{"formula": "Ba1 O6 Sr1 Ti1 Zr1", "sg": "F-43m, No. 216", "xc": "SevenNet-0 (machine-learned potential)", "highest Γ-point phonon frequency of the simulation cell [cm^-1]": 785.6}
{"formula": "B2 P1 Sb1", "sg": "P-4m2, No. 115", "xc": "DFT-PBEsol", "highest Γ-point phonon frequency of the simulation cell [cm^-1]": 723.4, "enthalpy of mixing ΔH_mix from the F-43m end members BP and BSb [meV atom⁻¹]": 134.4}
{"formula": "Al1 In1 O3", "sg": "C2/m, No. 12", "xc": "MACE-MPA-0 (machine-learned potential)", "highest Γ-point phonon frequency of the simulation cell [cm^-1]": 741.1}
{"formula": "K1 Na1 Nb1 O6 Ta1", "sg": "R3m, No. 160", "xc": "MACE-MPA-0+D3(BJ) (machine-learned potential)", "highest Γ-point phonon frequency of the simulation cell [cm^-1]": 919.0}
{"formula": "In3AsSbP", "sg": "Cmc21", "xc": "PET-OMat-S (machine-learned potential)", "highest Γ-point phonon frequency of the simulation cell [cm^-1]": 253.7}
{"formula": "ordered Mo₀.₅W₀.₅Te₂", "case": "ultrathin sheet", "xc": "DFT-r2SCAN", "highest Γ-point phonon frequency of the simulation cell [cm^-1]": 284.1}
{"formula": "Li2ClF", "sg": "P4/mmm", "xc": "r²SCAN+D3(BJ)-ATM", "highest Γ-point phonon frequency of the simulation cell [cm^-1]": 528.6}
{"formula": "Cd3 S3 Te1 Zn1", "sg": "R3m, No. 160", "xc": "DFT-r2SCAN", "highest Γ-point phonon frequency of the simulation cell [cm^-1]": 274.9, "enthalpy of mixing ΔH_mix from the P-43m end members Cd₃ZnTe₄ and Cd₃ZnS₄ [meV atom⁻¹]": 35.17}